Computed values

Task: estimate the rev-vdW-DF2 result for Al(CH₃CH(CH₂)CH₃)Cl₂ adsorbed on Al/Co-terminated CoAl(110) (remark: some starts fell apart, so it may be short-lived).
Answer: shortest adsorbate-to-substrate Al–Co bond distance 2.35 Å, shortest aluminum-aluminum bond from adsorbate to surface 3.12 Å, shortest adsorbate-to-substrate Cl–Co bond distance 2.37 Å, internal Al-C bond length of the adsorbate 2.00 Å, C-C bond length of the adsorbed species 1.53 Å and internal C-H bond length of the adsorbate 1.16 Å

Q: What does HSE06 on r2SCAN+rVV10 geometries give for In-doped wurtzite AlN with In on 33.3% of cation sites ((0001) film biaxially strained by -2%, one Al₃₂In₁₆N₄₈ SQS, P reversal in 48 f.u., lowest path found, path unconstrained) (remark: not checked against measurements)?
A: The barrier height for polarization switching is 91.9 meV per formula unit.

Task: estimate the r2SCAN with semicore states result for an O atom (bonded to 3 In and 1 Zn at 2.09 to 2.28 Å) in amorphous In-Zn oxide (In:Zn = 5:1) (defect-free, quenched sample 2) (remark: such values missed their lab check; a learned potential made the glass; the sign means little, as η is near 1).
Answer: ¹⁷O quadrupole coupling C_Q (eQV_zz/h) -1.83 MHz

Q: What does PBEsol ΔSCF on r2SCAN geometries give for In on Zn's site in InGaZnO4 (P2/m) (Ga and Zn ordered in rows, charge +1, atom: In with 5 O at 2.05 to 2.25 Å, part of the defect) (remark: such values missed their lab check, which had only other elements)?
A: The In 3d core-level binding energy shift relative to the average over In sites in the perfect crystal is 0.71 eV.

Q: What does binary-encounter-Bethe (BEB) theory on Hartree-Fock orbitals with an ωB97M-V threshold give for gaseous MoClBr2 (name: dibromochloromolybdenum) (remark: not checked against measurements; Hartree-Fock's electronic state may differ from DFT's)?
A: The total electron ionization cross section at 10 eV is 0.0729 Å², the total electron ionization cross section at 12 eV is 0.326 Å², the total electron ionization cross section at 15 eV is 2.26 Å², the total electron ionization cross section at 20 eV is 6.15 Å², the total electron ionization cross section at 30 eV is 10.8 Å² and the total electron ionization cross section at 50 eV is 14.1 Å².

Q: What does r2SCAN with spin–orbit coupling + a Boltzmann size-effect model give for LaPd (Cmcm, orthorhombic) (monocrystalline, zero surface specularity, mean over crystallographic orientations) (remark: not checked against measurements; its bulk resistivity comes from a calculation that missed its lab check)?
A: The resistivity at 295 K for a film thickness of 5 nm is 37.5 μΩ-cm, the resistivity at 295 K for a film thickness of 10 nm is 30.7 μΩ-cm, the resistivity at 295 K for a film thickness of 20 nm is 27.3 μΩ-cm and the resistivity at 295 K for a film thickness of 50 nm is 25.4 μΩ-cm.

Q: What does ωB97M(2)//PBE0-D3(BJ) give for the gas-phase reaction Nb(NtBu)H(NEt2)2 → Nb(NtBu)(NEt2) + HNEt2 (remark: not checked against measurements; the saddle lies below the separated products; the products need a change of spin)?
A: The ΔH‡_298K for a single step is 214.3 kJ/mol.

Task: estimate the r2SCAN on r2SCAN+rVV10 geometries result for an N atom (bonded to 2 H, and to 2 Ir of the surface) of intact adsorbed NH2 on bare Ir(111) (coverage 0.98 per nm²).
Answer: net Bader charge of the nitrogen atom in the ground state -1.11 e, Bader charge on core-ionised N, counting the hole's positive charge -1.20 e and change in adsorbate Bader electron population from the ground state to the core-hole state (overestimates electron transfer) 0.68

Q: What does r2SCAN+rVV10 give for polar orthorhombic Hf₀.₅Zr₀.₅O₂ (space group Pca2_1) with 6.25% of the cations replaced by Ca and 6.25% by W (stress-free, one Hf₁₄Zr₁₄Ca₂W₂O₆₄ SQS, homogeneous ferroelectric reversal along the tetragonal-mediated path) (remark: this method missed its lab check; real films switch at far lower fields)?
A: The intrinsic coercive field for forward switching, from the steepest slope of the energy path is 8.9 MV/cm and the intrinsic coercive field from max. dE/dP along the path, backward switching is 9.6 MV/cm.

Q: What does HSE06+rVV10 on r2SCAN+rVV10 geometries give for one Co atom on suspended single-layer 1H-WS₂ containing one W vacancy (remark: the same calculation in r2SCAN+rVV10 missed its lab check)?
A: The Eb at the lowest-energy site, relative to the free atom (positive = bound) is 7.22 eV and the energy at the most stable site relative to an adatom on the pristine sheet is -6.09 eV.

Task: estimate the DD-PBE0 result for a substitutional nitrogen impurity (N_O) in amorphous In-Ga-Zn-O of composition In:Ga:Zn = 2:1:2 (site: O, original bond lengths: O–Zn 2.03 and 2.08 Å, O–In 2.11 and 2.25 Å) (remark: a learned potential made the glass; not checked against measurements, and a related check on crystals missed; one site in one model).
Answer: energy of the oxygen vacancy filling reaction with half a molecule of N₂ (defect charge 0 unfilled and -1 filled, Fermi level at the conduction band minimum, negative if favoured) 0.40 eV and energy of the oxygen vacancy filling reaction with half a molecule of N₂ (defect charge +2 unfilled and -1 filled, Fermi level at the conduction band minimum, negative if favoured) 0.39 eV

Task: estimate the r2SCAN-D4//ωB97X-D3(BJ) result for the ion-pair dissociation channel e⁻ + InO₂ → InO⁺ + O⁻ + e⁻ (gas phase, cation as loosely bound fragments) (remark: not checked against measurements).
Answer: thermodynamic threshold (T = 0 K) 10.41 eV

Task: estimate the CCSD(T)//ωB97X-D3(BJ) result for the gas-phase ion-pair formation e⁻ + Ta(NEtMe) → Ta⁻ + NEtMe⁺ (rearranged) + e⁻ (remark: not checked against measurements; an atom's spin-orbit lowering may be too small).
Answer: thermodynamic threshold (T = 0 K) 8.78 eV

Q: What does harmonic transition-state theory on RPBE//rev-vdW-DF2 give for scission of chemisorbed SiCl₃F into adsorbed SiCl₃ and adsorbed F on CsCl-type RuSi(110) with Ru/Si termination (remark: the path may rise further; only an estimate, as no saddle converged)?
A: The 300 °C reverse rate constant per site at unit coverages, log10(k/s⁻¹) is -2.1 and the base-10 logarithm of the reactive sticking coefficient at 300 °C is -18.4.

Task: estimate the B2GP-PLYP-D3(BJ)//ωB97X-D3(BJ) result for the electron-induced dipolar dissociation of gaseous CF₃CHFCHF₂ into F⁻ and rearranged CHF₂CHCF₃⁺ (parent molecule: 1,1,1,2,3,3-hexafluoropropane) (remark: not checked against measurements).
Answer: thermodynamic threshold (T = 0 K) 10.33 eV

Q: What does B3LYP-D4/C-PCM give for the first transition state in the aqueous cleavage of the Si-O bond of Si(OH)-O at a corner of the prism Si6O9, on the edge between its two triangles, whose other corners bear H (a cluster model of SiO2) by OH⁻ (3 further explicit waters, etchant at 1 mol/L, associative path; at this point: Si-O forms and H transfer)?
A: The Si–O distance to the leaving group is 1.642 Å, the magnitude of the imaginary vibrational frequency is 210 cm^-1, the Si···O distance for the bond being formed is 2.513 Å and the angle θ between the incipient bond and the bond to the leaving group (LG) is 83 °.